AuKSe (space group Cmcm), missing Se atom by DD-RSH-CAM (remark: further charges may be stable) -> (0/+) level relative to the valence band maximum 0.32 eV, (0/+) level's depth below the conduction band minimum 3.18 eV
NpI3 (space group Cmcm), (041) surface, ending in I over I, I, Np and I by r2SCAN+rVV10 -> γ_surf 0.17 J/m²